## Ir-for-Si substitution at one site 4.5 Å below the Si-terminated hexagonal MoSi2(10-11) surface
RPBE on rescaled rev-vdW-DF2 geometries results
remark: the same calculation in rev-vdW-DF2 missed its lab check on pure metals
E_sub (Ir replacing Si, solid Ir and Si as references): 1.71 eV